[GFN1-xTB (tight binding)] tungsten disulfide, freestanding sheet, +3% uniaxial strain along a shortest lattice vector: frequency of the lowest Γ-point optical mode (negative values denote imaginary frequencies) = 299.3 1/cm
[PBE] MgZn3O4 (P3m1), -1% biaxial strain in the (0001) plane: frequency of the lowest Γ-point optical mode (negative values denote imaginary frequencies) = 74.31 1/cm
[PBEsol] hexagonal molybdenum phosphide, -0.8% uniaxial strain along [0001]: frequency of the lowest Γ-point optical mode (negative values denote imaginary frequencies) = 412.8 1/cm
[MACE-MPA-0 (machine-learned potential)] Si2TaTi (P-6m2): frequency of the lowest Γ-point optical mode (negative values denote imaginary frequencies) = 111.0 1/cm
[PBE+D3(BJ)] GeSSe (P3m1): frequency of the lowest Γ-point optical mode (negative values denote imaginary frequencies) = 148.4 1/cm
[GFN1-xTB (tight binding)] PbSi6Sn (R3m): frequency of the lowest Γ-point optical mode (negative values denote imaginary frequencies) = 26.16 1/cm
[PBEsol] cadmium chloride, freestanding sheet, -0.8% biaxial strain in its plane: frequency of the lowest Γ-point optical mode (negative values denote imaginary frequencies) = 125.3 1/cm
[PET-MAD-S 1.6 (machine-learned potential)] Re (P63/mmc): frequency of the lowest Γ-point optical mode (negative values denote imaginary frequencies) = 82.08 1/cm
[PBE] Hg3S2Se (P3m1), at 4 GPa: frequency of the lowest Γ-point optical mode (negative values denote imaginary frequencies) = 13.60 1/cm
[SevenNet-l3i5+D3(BJ) (machine-learned potential)] AlGa4PAs4 (Cm): frequency of the lowest Γ-point optical mode (negative values denote imaginary frequencies) = 68.34 1/cm
[rigid-ion Morse (force field)] zirconium germanate (P21) (remark: doubtful: it relaxed to a cell whose proportions differ from the given one's by over 8%): frequency of the lowest Γ-point optical mode (negative values denote imaginary frequencies) = 96.79 1/cm
[PBE+D3(BJ)] 1T-HfSe2 (P-3m1), -0.5% uniaxial strain along [11-20]: frequency of the lowest Γ-point optical mode (negative values denote imaginary frequencies) = 99.06 1/cm